Task: estimate the r²SCAN result for an O atom (bonded to 2 In and 2 Zn at 2.00 to 2.52 Å) in amorphous indium gallium zinc oxide with an atomic ratio of In:Ga:Zn = 5:1:6 (defect-free, melt-quenched sample 6) (remark: such values missed their lab check; a learned potential made the glass).
Answer: C_Q(¹⁷O) 6.41 MHz and ηQ 0.06

Task: estimate the r²SCAN result for a Ga atom (neighbours O at 1.88, 1.90, 1.95 and 2.18 Å; H at 1.68 Å; nearest metal In at 3.14 Å; 1.68 Å from the defect) at interstitial H (charge -1; as H on metal; nearest metals Ga at 1.7 Å, In at 1.9 Å, Ga at 3.0 Å, In at 3.2 Å and In at 3.4 Å) in amorphous indium-gallium oxide (2:1 In:Ga) (remark: such values missed their lab check; a learned potential made the glass; the structure isn't a minimum in HSE06; usually not the lowest form at this charge).
Answer: C_Q(⁷¹Ga) 27.3 MHz and ηQ 0.81

Task: estimate the r2SCAN ΔSCF on HSE06 geometries result for an N atom (bonded to 1 Al at 1.81 Å and 3 Ga at 1.92 to 2.02 Å; 2.0 Å from the defect's centre; 1.5 Å into the Al0.25Ga0.75N from the interface at the metal face (0001) of Al0.25Ga0.75N) at a Ga dangling bond (backed by three N) (charge 0; spin moment 1 μB; 0.5 Å into the Al0.25Ga0.75N from the interface at the metal face (0001) of Al0.25Ga0.75N) in a stack of slab of Al0.25Ga0.75N with SiO2-covered polar faces (remark: atoms' shifts narrowly missed their lab check; one small model of the interface; the mean of any spin-split line).
Answer: N 1s binding energy shift referenced to the average in the interior of defect-free Al0.25Ga0.75N -0.33 eV

Task: estimate the ωB97M-V/C-PCM//B3LYP-D4 result for the reaction of H3PO4 with Sn(OH)2F–OSn(OH)3 (model compound for SnO2) that cleaves the Sn–O linkage in aqueous solution (3 additional explicit H₂O, etchant at 1 mol L⁻¹, path starting with binding of the new group at the metal center) (remark: this method missed its lab check; the change with temperature is unreliable; rough, as its top isn't a saddle; the metal has fewer neighbors than in many solids, so may react far more easily than its film; the metal may hold too few waters; ωB97M-V's barriers on metals are below measured ones; forms with a further bridge, which can be much lower, were left out).
Answer: log10 k (Eyring, per bond, k in s⁻¹, 80 °C, 1 M etchant) 1.5 and log10 k (Eyring, per bond, k in s⁻¹, 160 °C, 1 M etchant) 3.7

Q: What does DD-PBE0 give for hydrogen interstitial (H_i) in low-density amorphous InGaZnO4, density 4.75 g/cc (sample #7 (168 atoms), Fermi level at the CBM, relative to ½H2) (remark: a learned potential made the glass; not checked against measurements; includes a lasting rearrangement of the glass)?
A: The most-stable-site formation energy (charge -1, OH plus two adjacent trapped electrons) is -1.51 eV.

Q: What does HSE06 on r2SCAN geometries give for an O atom (neighbours Zn at 1.88 Å (which has 3 O), Zn at 1.98 Å (4 O), Zn at 2.07 Å (4 O), In at 2.17 Å (6 O); 3.48 Å from the defect) at an O vacancy with one H 4.3 Å away (charge -1; as H on metal; the missing O was bonded to 2 In and 2 Zn; the metals nearest to the vacant site are In at 1.7 Å, Zn at 1.9 Å, Zn at 2.0 Å, Zn at 2.6 Å and Zn at 3.3 Å) in amorphous In-Ga-Zn oxide (In:Ga:Zn = 1:1:2) (remark: such values missed their lab check; a learned potential made the glass; it may ionize in a larger cell; metals trap two of the electrons, and in HSE06 such forms are almost never as stable as charge +1; includes a lasting rearrangement of the glass)?
A: The C_Q(¹⁷O) is 2.06 MHz and the ηQ is 0.47.

Task: estimate the HSE06 on r2SCAN geometries result for a Ga atom (bonded to 5 O; to 4 O without the defect; 3.32 Å from the defect) at interstitial H (charge -1; as a hydroxyl; nearest metals Ga at 2.2 Å, Zn at 2.5 Å, Ga at 2.5 Å, Ga at 2.7 Å and Ga at 3.1 Å) in amorphous Ga-Zn oxide (Ga:Zn = 5:1) (remark: such values missed their lab check; a learned potential made the glass; metals trap two of the electrons; includes a lasting rearrangement of the glass).
Answer: C_Q(⁷¹Ga) 10.2 MHz

Task: estimate the RPBE on r2SCAN geometries result for Be on Ru's site in amorphous Ru50Ti50 (mean over sites) (remark: the same calculation in r2SCAN missed its lab check; a learned potential made the glass; sites were chosen for an easy hop of the host's atom).
Answer: relative activation energy for vacancy hopping vs Ru (barrier difference less binding) 0.16 eV

Task: estimate the HSE06 result for a beryllium-on-carbon substitution (BeC) in silicon carbodiimide nitride [Aea2] (remark: the host's gap may be too narrow).
Answer: (4+/3+) CTL above the VBM 0.73 eV, (4+/3+) CTL below the CBM 5.05 eV, (0/-) CTL above the VBM 2.14 eV, (0/-) CTL below the CBM 3.64 eV, (-/2-) CTL above the VBM 2.94 eV and (-/2-) CTL below the CBM 2.84 eV

Q: What does HISS give for an O vacancy in amorphous In-Nb oxide (In:Nb = 5:1) (Fermi level at the conduction band minimum, against ½O2) (remark: a learned potential made the glass; not checked against measurements; single trapped electrons weren't searched, and may be lower in hybrids)?
A: The formation energy standard deviation among defect sites, charge +2 is 0.45 eV.

Task: estimate the rev-vdW-DF2 result for the AlH(CH3)2* → Al(CH3)2* + H* step on Al/Sc-terminated Al3Sc(111) carrying 2.5 preadsorbed N,N'-dimethylacetamidinate (Me-amd) ligands per nm² (2.03 nm² cell, Me-amd: N,N'-dimethylacetamidinate) (remark: this method missed its lab check on clean surfaces' barriers).
Answer: activation barrier relative to the adsorbed reactant 0.06 eV, reverse activation energy relative to the separately adsorbed products 0.32 eV and energy of the activated complex relative to the reactant in the gas phase -1.57 eV

Task: estimate the HSE06 on r2SCAN geometries result for an O atom (bonded to 3 Ga; 3.56 Å from the defect) at interstitial H (charge -1; as a hydroxyl; nearest metals Ga at 2.3 Å, Ga at 2.5 Å, Ga at 2.5 Å, Ga at 2.6 Å and Ga at 2.7 Å) in amorphous indium gallium zinc oxide with an atomic ratio of In:Ga:Zn = 1:4:1 (remark: such values missed their lab check; a learned potential made the glass; it may ionize in a larger cell; metals trap two of the electrons, and in HSE06 such forms are almost never as stable as charge +1).
Answer: C_Q(¹⁷O) 6.09 MHz

Q: What does HSE06 give for the fluorine–zinc complex (FO–ZnGa) in monoclinic gallium sesquioxide (charge +1, spin 1/2, on the Ga site with 4 O at a mean 1.84 Å and the O site with 3 Ga at a mean 1.91 Å, about C1 symmetry, nucleus: Zn with 3 O at 1.86 to 1.96 Å and 1 F at 2.02 Å, part of the defect, 1.96 Å from the atom with the most spin) (remark: the sign means little, as η is near 1)?
A: The ⁶⁷Zn quadrupolar coupling constant CQ is 31.7 MHz and the quadrupolar asymmetry parameter ηQ is 0.94.

Task: estimate the transition-state theory on RPBE//r2SCAN+rVV10 result for the ligand transfer O* + SiF4 → O-SiF3* + F*, which hands F to a top Ti atom (originally bonded to 5 O) on (110)-oriented rutile TiO2 with a bare surface (periodic surface cell, 1.15 nm² in area) (remark: not checked against measurements; sensitive to the slab's thickness; this method's largest rise lies between other states).
Answer: log10 of the reaction rate per free site (s⁻¹) from the gas at 1 Torr and 150 °C -8.1, log10 of the reaction rate per free site (s⁻¹) from the gas at 1 Torr and 250 °C -6.3 and log10 of the reaction rate per free site (s⁻¹) from the gas at 1 Torr and 350 °C -5.0

Q: What does PBEsol on rescaled r2SCAN geometries give for S trapped at a vacancy in wolfram [Pm-3n] (most stable of the inequivalent W sites, vacancies equilibrated, in 1 bar of S2, assuming no compound precipitates) (remark: not checked against measurements)?
A: The log₁₀ ceq (dissolved S atoms per host atom, T = 100 °C) is -16.6, the log₁₀ ceq (dissolved S atoms per host atom, T = 400 °C) is -11.1 and the log₁₀ ceq (dissolved S atoms per host atom, T = 800 °C) is -8.5.

Q: What does RPBE on rescaled r2SCAN geometries give for S trapped at a vacancy of Si in cobalt monosilicide [P2_13] (S coordination: 7 Co + 6 Si, incl. E_f of the Si vacancy, μ_S from S2(g), μ_Si from elemental Si) (remark: not checked against measurements)?
A: The solution energy without ZPE correction is 1.84 eV and the zero-point-corrected dissolution energy (zero-point term from r²SCAN) is 1.87 eV.